First-principles data

| Compound | Symmetry | Case | Functional | Remark | Computed smallest valence-to-conduction band gap at the same k-point [eV] |
|---|---|---|---|---|---|
| carbon bisulfide | Cmce, #64 | ε_biax = +4.5% in the (010) plane | TASK | - | 4.304 |
| Sr₂ZrSnO₆ | C2/m, #12 | - | DFT-PBEsol | - | 3.978 |
| Ag₂CdGeS₃Se | Cm, #8 | - | GW (G0W0@HSE06) | - | 1.631 |
| MgPb2ZnSe4 | I-4 | - | DD-r²SCANH | - | 2.482 |
| full-Heusler TiFe2Ge | Fm-3m | - | M06-SX | - | 2.444 |
| Cd₂Zn₂Se₃Te | C2, #5 | ε_biax = +0.5% in the (001) plane | GW (G0W0@r²SCAN) | - | 1.683 |
| Ga₄Al₂AsSb₅ | C2, #5 | ε_biax = -1% in the (001) plane | DFT-PBEsol | - | 0.477 |
| Rb₂AgAsF₆ | Fm3̄m, #225 | - | revTPSS | - | 3.189 |
| CaZn₂O₃ | P3m1, #156 | - | HSE06@PBE | - | 2.977 |
| Cs₂NaLi₂Br₅ | P1, #1 | uniaxially strained by -1.5% along [100] | DFT-PBEsol | - | 4.173 |
| Cs₄CdZnSn₂ | C2/m, #12 | in the unit cell of Rb₄CdZnSn₂ | DFT-PBEsol | doubtful: the gap is so narrow that the bands may be crossed or inverted | 0.079 |
| InCuAl₂O₄ | P6̄m2, #187 | uniaxial [112̄0] strain of -2.25%, laterally clamped | DFT (r2SCAN) | doubtful: the gap is so narrow that the bands may be crossed or inverted | 0.050 |